First-principles data

We ran GGA-PBEsol on CaZr2Pt3 in P4/mmm, #123 and found that its product of resistivity and electron mean free path in the ab plane is 9.247 10⁻¹⁶ Ω m², its ρ × λ parallel to the c axis is 21.48 10⁻¹⁶ Ω m², its ν_VRH is 0.348, its polycrystalline longitudinal sound velocity is 3.696 km s⁻¹, its polycrystalline shear wave velocity is 1.786 km s⁻¹ and its elastic-constant Debye temperature TD is 221.7 K. When TaNiSi in F-43m, #216 (under biaxial strain of +2% in the (001) plane) is calculated with r²SCAN, the product of resistivity and electron mean free path in the ab plane is 9.674 10⁻¹⁶ Ω m², the ρ × λ parallel to the c axis is 9.622 10⁻¹⁶ Ω m², the elastic strain energy is 10.61 meV per atom and the half-trace of the in-plane stress tensor (compression negative) is 5.645 GPa.